Calculations on the Ca(Hf)–H(i) pair in baddeleyite-type HfO2 (M_tot = 0 μ_B at q = +1, M_tot = 1 μ_B at q = 0, metastable state at q = 0) with HISS (remark: one charge is never the lowest (negative U); the carrier changes its orbital on the way; one vibration describes it poorly; the host also self-traps holes; from an extrapolated curve; such barriers missed their lab check, and real ones can be far lower) yield a Marcus hole-capture barrier, q = 0 of 0.40 eV.
Calculations on F on O's site next to Hf on Si's site in alpha-quartz SiO2 [P3221] (net spin 0 μB at charge +1 and 1 μB at charge 0, in a metastable form at charge +1) with DD-r2SCAN (remark: it has rearranged away from the named sites; one charge is never the lowest (negative U); the carrier changes its orbital on the way; one vibration describes it poorly; other motions may carry the capture; such barriers missed their lab check, and real ones can be far lower) yield an Eb (Marcus), electron capture, q = +1 of 0.00 eV.
Calculations on the complex formed by vanadium on the Si site and an interstitial H atom in 4H-SiC (hexagonal Si site, spin moment 2 μB in charge state 0 and 1 μB in charge state -1, metastable in charge state 0) with r²SCAN (remark: a lower electronic state was found; one vibration describes it poorly; from an extrapolated curve; such barriers missed their lab check, and real ones can be far lower) yield an Eb (Marcus), electron capture, q = 0 of 0.01 eV.
With HISS, we obtain for the Pt(Si)–C(i) pair in Si (M_tot = 0 μ_B at q = 0, M_tot = 1 μ_B at q = -1, metastable state at q = -1) (remark: the same atoms are lower as another defect; the spin is unsure; such barriers missed their lab check, and real ones can be far lower) an Eb (Marcus), electron capture, q = 0 of 0.60 eV and a Marcus hole-capture barrier, q = -1 of 2.49 eV.
Calculations on Pt on Ti's site in rutile TiO2 [P42/mnm] (net spin 2 μB at charge +2 and 1 μB at charge +1) with HSE (remark: the spin is unsure; depends on the cell's size; such barriers missed their lab check, and real ones can be far lower) yield an Eb (Marcus), electron capture, q = +2 of 1.26 eV.
With HSE, we obtain for the Ga(Al)–Va(O) pair in alpha-Al2O3 [R-3c] (spin magnetic moments of 0 and 1 μB in charge states 0 and -1, respectively) (remark: the carrier changes its orbital on the way; such barriers missed their lab check, and real ones can be far lower) an Eb (Marcus), electron capture, q = 0 of 0.06 eV.
With DD-r2SCAN, we obtain for interstitial H next to interstitial H in β-Si3N4 [P63/m] (net spin 1 μB at charge -1 and 0 μB at charge -2, in a metastable form at charge -1) (remark: one charge is never the lowest (negative U); the pair isn't bound at some charges; other motions may carry the capture; the carrier moves to other atoms on the way, and a lower barrier may exist; such barriers missed their lab check, and real ones can be far lower) a Marcus hole-capture barrier, q = -2 of 0.44 eV.
Calculations on the point defect Mo(Cd) in CdTe (spin magnetic moments of 3 and 4 μB in charge states +1 and 0, respectively) with HSE (remark: such barriers missed their lab check, and real ones can be far lower) yield an Eb (Marcus), electron capture, q = +1 of 0.09 eV and a Marcus hole-capture barrier, q = 0 of 0.28 eV.
Calculations on the Ti(Ga)–Va(O) pair in beta-Ga2O3 (6 O around the Ga site (mean 2.00 Å) and 4 Ga around the O site (mean 2.01 Å), M = 1 μ_B for charge +2, 0 μ_B for charge +1, charge +1 in its metastable form) with HISS (remark: one charge is never the lowest (negative U); it has rearranged away from the named sites; the pair isn't bound at some charges; the carrier changes its orbital on the way; one vibration describes it poorly; from an extrapolated curve; such barriers missed their lab check, and real ones can be far lower) yield an Eb (Marcus), electron capture, q = +2 of 0.12 eV.
Calculations on the Va(Si)–O(i) pair in zinc-blende SiGe [F-43m] (ordered compound, not a random alloy, M_tot(q = 0) = 0 μB, M_tot(q = -1) = 1 μB) with r²SCAN (remark: the same atoms are lower as another defect; such barriers missed their lab check, and real ones can be far lower) yield an Eb (Marcus), electron capture, q = 0 of 0.39 eV and a Marcus hole-capture barrier, q = -1 of 0.18 eV.
Calculations on the point defect Sr(Zr) in monoclinic ZrO2 (spin magnetic moments of 1 and 0 μB in charge states -1 and -2, respectively) with HISS (remark: one charge is never the lowest (negative U); the host also self-traps holes; such barriers missed their lab check, and real ones can be far lower) yield a Marcus hole-capture barrier, q = -2 of 0.00 eV.
Calculations on the point defect Ti(Hf) in HfZrO4 [Pc] (spin magnetic moments of 1 and 0 μB in charge states +1 and 0, respectively) with HISS (remark: the same atoms are lower as another defect; the carrier changes its orbital on the way; the host also self-traps holes; such barriers missed their lab check, and real ones can be far lower) yield a Marcus hole-capture barrier, q = 0 of 0.03 eV.
Calculations on the B(Ga)–Fe(Ga) pair in GaN (spin magnetic moments of 4 and 5 μB in charge states +1 and 0, respectively) with HISS (remark: may be a broken-symmetry spin state; other motions may carry the capture; the carrier changes its orbital on the way; from an extrapolated curve; such barriers missed their lab check, and real ones can be far lower) yield an Eb (Marcus), electron capture, q = +1 of 0.82 eV.